First-principles data

Al₂SrSi₂O₈ [P3̄, #147] / DD-r2SCANH / calculated smallest valence-to-conduction band gap at the same k-point 9.130 eV